Calculated properties

When tetrakis(tert-butoxo)hafnium adsorbed on a full inhibitor layer of acetylacetone (enol) (bound by Hacac → C5H7O2* + ½ H2; 2.7 per nm²) on Cu(111) (clean surface) (1.48 nm² cell) is calculated with r²SCAN+rVV10 (remark: the inhibitors move aside, over an unknown barrier), the shortest distance from the molecule's H to the surface's Cu is 2.69 Å, the z(Hf, precursor) − z(top heavy atom, undisturbed layer) is 2.8 Å and the Bader net charge of the adsorbate is -0.04 e. We ran r²SCAN+rVV10 on bis(ethylcyclopentadienyl)ruthenium adsorbed on Cu₂O(100) surface bearing 5.6 bridging OH groups per nm², representing the native oxide of copper (1.43 nm² cell) and found that its shortest distance from the molecule's H to the surface's Cu is 2.47 Å and its Bader net charge of the adsorbate is 0.00 e.